Calculated properties

Q: What does r2SCAN+rVV10 give for polar orthorhombic (Pca21) ZrO2 with Ga on 6.25% of the cation sites and compensating vacancies on 1.56% of the O sites (epitaxially strained to the (001) plane of the polar phase at +2% biaxial strain, in its own lowest-energy orientation, single Zr30Ga2O63 SQS)?
A: The V/N_cation is 34.50 Å3 and the σin-plane, mean (+ tensile, − compressive) is 5.5 GPa.